[vdW-DF3-opt1] SNF (P-421c), under 4 GPa: mean atomic volume = 12.3 Å³ per atom